r2SCAN on r2SCAN+rVV10 geometries run on (001)-oriented monoclinic HfO₂ after surface hydroxylation (7.6 × 10¹⁴ OH/cm² in bridging sites), O atom (bonded to N, and to Hf of the surface) of intact adsorbed N2O, coverage 0.95 per nm² (remark: less sure, as electrons probably drifted into a level that the hole pulls down) finished: Bader charge of O with the core hole (hole charge included) = -0.24 e, number of electrons gained by the adsorbate on core-hole formation from Bader analysis, which overestimates the charge transfer = 0.15
DFT-r2SCAN run on ZrO2 (P42/nmc), tetragonal structure finished: Bader atomic charge on O, site with 4 Zr neighbours = -1.35 e, Bader atomic charge on Zr, site with 8 O neighbours = 2.69 e